GGA-PBEsol run on ordered Cd0.875Hg0.125Se (No. 156), using the Cd7HgS8 cell parameters finished: calculated band-gap energy = 0.40 eV
DD-r2SCANH run on GeLuNO2 (No. 74) finished: calculated band-gap energy = 3.24 eV
r²SCAN run on Cl2INa (No. 194) finished: calculated band-gap energy = 1.58 eV
GGA-PBEsol run on Al2SSe2 (No. 44), using the Ga2SSe2 cell parameters finished: calculated band-gap energy = 2.06 eV